DFT results

- 4H-silicon carbide, Cl(C)-Si(C) associate, 4H polytype, charge +2, spin 1/2, on the hexagonal site of C and the quasi-cubic site of C, about Cs symmetry: HSE06 net unpaired spin on all carbon atoms combined 0.27 electrons, net unpaired spin on all chlorine atoms combined 0.02 electrons, net unpaired spin on all silicon atoms combined 0.71 electrons